DFT results

gaseous SiMe3(NHMe), name: trimethyl(methylamino)silane; ωB97M-V//ωB97X-D3(BJ); N 2p contribution to the hole orbital after ionisation without geometry relaxation: 70 %; C 2p contribution to the hole orbital after ionisation without geometry relaxation: 15 %; H 1s contribution to the hole orbital after ionisation without geometry relaxation: 10 %; rms radius of the hole orbital for vertical ionization: 1.7 Å
gaseous HfCl3(NMe2), name: trichloro(dimethylamido)hafnium; ωB97M-V//ωB97X-D3(BJ); N 2p contribution to the hole orbital after ionisation without geometry relaxation: 63 %; H 1s contribution to the hole orbital after ionisation without geometry relaxation: 16 %; Hf 5d contribution to the hole orbital after ionisation without geometry relaxation: 8 %; Cl 3p contribution to the hole orbital after ionisation without geometry relaxation: 6 %; C 2p contribution to the hole orbital after ionisation without geometry relaxation: 4 %; rms radius of the hole orbital for vertical ionization: 1.7 Å
gaseous SiCl3(NHMe), name: trichloro(methylamino)silane; ωB97M-V//ωB97X-D3(BJ); N 2p contribution to the hole orbital after ionisation without geometry relaxation: 72 %; Cl 3p contribution to the hole orbital after ionisation without geometry relaxation: 11 %; H 1s contribution to the hole orbital after ionisation without geometry relaxation: 10 %; rms radius of the hole orbital for vertical ionization: 1.6 Å
gaseous HfCl3(NHtBu), name: (tert-butylamido)trichlorohafnium; ωB97M-V//ωB97X-D3(BJ); N 2p contribution to the hole orbital after ionisation without geometry relaxation: 67 %; C 2p contribution to the hole orbital after ionisation without geometry relaxation: 12 %; Hf 5d contribution to the hole orbital after ionisation without geometry relaxation: 9 %; Cl 3p contribution to the hole orbital after ionisation without geometry relaxation: 7 %; rms radius of the hole orbital for vertical ionization: 1.7 Å
gaseous PH2(NEt2), name: (diethylamino)phosphine; ωB97M-V//ωB97X-D3(BJ); N 2p contribution to the hole orbital after ionisation without geometry relaxation: 67 %; H 1s contribution to the hole orbital after ionisation without geometry relaxation: 18 %; C 2p contribution to the hole orbital after ionisation without geometry relaxation: 10 %; rms radius of the hole orbital for vertical ionization: 1.6 Å
gaseous RuCl(NH2), name: amidochlororuthenium; ωB97M-V//ωB97X-D3(BJ) (remark: spin-contaminated); N 2p contribution to the hole orbital after ionisation without geometry relaxation: 76 %; Ru 4d contribution to the hole orbital after ionisation without geometry relaxation: 19 %; Cl 3p contribution to the hole orbital after ionisation without geometry relaxation: 4 %; rms radius of the hole orbital for vertical ionization: 1.6 Å
gaseous SnCl3(NHMe), name: trichloro(methylamido)tin; ωB97M-V//ωB97X-D3(BJ); N 2p contribution to the hole orbital after ionisation without geometry relaxation: 76 %; H 1s contribution to the hole orbital after ionisation without geometry relaxation: 10 %; Cl 3p contribution to the hole orbital after ionisation without geometry relaxation: 6 %; rms radius of the hole orbital for vertical ionization: 1.5 Å
gaseous Ir(Me-amd)(CO)2, name: dicarbonyl(N,N'-dimethylacetamidinato)iridium; ωB97M-V//ωB97X-D3(BJ); N 2p contribution to the hole orbital after ionisation without geometry relaxation: 68 %; Ir 5d contribution to the hole orbital after ionisation without geometry relaxation: 18 %; H 1s contribution to the hole orbital after ionisation without geometry relaxation: 8 %; rms radius of the hole orbital for vertical ionization: 1.9 Å